- amorphous oxide with a metal composition of In:Ga:Zn = 1:2:1, O atom (neighbours Ga at 1.88 Å (which has 3 O), Zn at 1.89 Å (4 O), In at 2.12 Å (5 O); 3.48 Å from the defect) at an O vacancy holding one H (charge -1; as H on metal; the missing O was bonded to 1 In and 2 Ga; nearest metals Ga at 1.7 Å, Ga at 2.1 Å, Ga at 2.5 Å, In at 3.2 Å and In at 3.4 Å): DFT-r2SCAN (remark: not checked against measurements; a learned potential made the glass; metals trap two of the electrons, and in HSE06 such forms are almost never as stable as charge +1; includes a lasting rearrangement of the glass; without the cell's charged background, about 0.2 eV higher per unit of positive charge; with the core hole its sign may differ) initial-state O 1s binding-energy shift (relative to its element's mean in the defect-free film) -0.76 eV, initial-state O 1s binding-energy shift (relative to the same atom without the defect) -0.90 eV
- amorphous In-Ga-Zn oxide (In:Ga:Zn = 10:1:1), O atom (bonded to 3 In; 3.90 Å from the defect) at interstitial H (charge -1; as a hydroxyl; nearest metals In at 2.5 Å, In at 2.6 Å, In at 2.7 Å, In at 2.7 Å and In at 3.0 Å): DFT-r2SCAN (remark: not checked against measurements; a learned potential made the glass; it may ionize in a larger cell; metals trap two of the electrons, and in HSE06 such forms are almost never as stable as charge +1; includes a lasting rearrangement of the glass; without the cell's charged background, about 0.2 eV higher per unit of positive charge; with the core hole its sign may differ) initial-state O 1s binding-energy shift (relative to its element's mean in the defect-free film) -0.40 eV, initial-state O 1s binding-energy shift (relative to the same atom without the defect) -0.23 eV
- a-InGaZnO4 cooled at a rate of 3 × 10¹² K/s, O atom (bonded to 2 In and 1 Ga; 3.15 Å from the defect) at an O vacancy (charge +2; the missing O was bonded to 3 Ga; nearest metals Ga at 1.6 Å, Ga at 2.1 Å, Ga at 2.7 Å, Ga at 2.7 Å and In at 3.2 Å): DFT-r2SCAN (remark: not checked against measurements; a learned potential made the glass; includes a lasting rearrangement of the glass; without the cell's charged background, about 0.2 eV higher per unit of positive charge; with the core hole its sign may differ) initial-state O 1s binding-energy shift (relative to its element's mean in the defect-free film) -0.82 eV, initial-state O 1s binding-energy shift (relative to the same atom without the defect) 0.04 eV
- amorphous oxide of In and Zn in the atomic ratio 1:3, O atom (bonded to 5 Zn; 2.97 Å from the defect) at an O vacancy (charge +2; the missing O was bonded to 1 In and 2 Zn; nearest metals Zn at 2.2 Å, In at 2.2 Å, Zn at 2.2 Å, Zn at 2.5 Å and Zn at 2.8 Å): DFT-r2SCAN (remark: not checked against measurements; a learned potential made the glass; without the cell's charged background, about 0.2 eV higher per unit of positive charge; with the core hole its sign may differ) initial-state O 1s binding-energy shift (relative to its element's mean in the defect-free film) -0.14 eV, initial-state O 1s binding-energy shift (relative to the same atom without the defect) -0.09 eV